Calculated properties

Formula	Symmetry	Functional	Largest atomic moment [μB]	Magnetisation [T]	Size of the spin polarisation at Fermi level [%]	Lead of parallel spins over the best other order [meV per magnetic atom]
Fe2Co2Al7	C2/m, no. 12	r2SCAN	2.00	0.40	22	18